Calculated properties

AsTe2 in P21/c / r²SCAN+D4 / net spin moment: 0.00 μB/atom
SSe5 in C2/c / HSE06 / calculated electronic band gap: 1.58 eV
AgInK2Sb2 in Ibam / r²SCAN+rVV10 / net spin moment: 0.00 μB/atom
(100) La2PbSe4 surface in I-42d / r2SCAN / ionization potential: 5.05 eV
W3Se2S4 in P-3m1 / r²SCAN+D4 / formation energy from the elements: -0.81 eV/atom
vanadium monoxide in Pmmn, double counting: following, bands: r2scan, kelvin: 600, wavelength: 633 / r²SCAN+DMFT at 600 K with no U on the anions / paramagnetic band gap in the DMFT optical calculation: 2.0 eV
chalcopyrite CaGeN2 / r2SCAN (remark: without LO-TO splitting) / highest Γ-point phonon frequency: 774 1/cm
IrPtRe6 in P-6m2 / r2SCAN / net spin moment: 0.00 μB/atom